First-principles data

At the PBEsol on HSE06 geometries level, O on C's site next to a vacancy of Si in 3C-SiC in F-43m (3C polytype, charge +1, spin 3/2, about C3v symmetry, nucleus: C with 3 Si at 1.84 to 1.85 Å, with the most spin, mean of 3 alike) (remark: a state with opposed spins is lower; not HSE06's ground state) shows a ¹³C isotropic hyperfine parameter a<sub>iso</sub> of 28.2 MHz, a dipolar ¹³C hyperfine coupling constant T (A∥ = a<sub>iso</sub> + 2T) of 18.9 MHz and a site spin magnetisation (Voronoi-cell integration) of 0.684 electrons.